{"compound": "BaZnSn", "space_group": "C2/m", "method": "DFT (PBEsol)", "E_form [eV/atom]": -0.51}